DFT results

We ran LDA on Ni5Si (space group P-62m, No. 189) and found that its formation enthalpy is -0.33 eV atom⁻¹.
When Ba3CaS4 (space group Pmma, No. 51) is calculated with SevenNet-l3i5 (machine-learned potential), the formation enthalpy is -2.05 eV atom⁻¹.